Computed values

[rev-vdW-DF2] reaction Mo(PhMe)2(g) + 22 (CH3)2NNH2(g) → Mo(s) + 22 HN(CH3)2(g) + 14 HCN(g) + 8 NH3(g) (remark: this method missed its lab check, putting depositions too far uphill): electronic reaction energy ΔEr = -3.17 eV, Gibbs reaction energy at 200 °C, all gases at 1 bar each = -21.74 eV, Gibbs reaction energy at 300 °C, all gases at 1 bar each = -25.26 eV, Gibbs reaction energy at 400 °C, all gases at 1 bar each = -28.78 eV
[rev-vdW-DF2] the reaction Ru(Me-amd)2(CO)2(g) + 10 N2O(g) → Ru(s) + 6 CO2(g) + 4 HCN(g) + 7 H2(g) + 10 N2(g), Me-amd: N,N'-dimethylacetamidinate (remark: this method missed its lab check, putting depositions too far uphill): electronic reaction energy ΔEr = -15.42 eV, Gibbs reaction energy at 200 °C, all gases at 1 bar each = -28.00 eV, Gibbs reaction energy at 300 °C, all gases at 1 bar each = -30.17 eV, Gibbs reaction energy at 400 °C, all gases at 1 bar each = -32.37 eV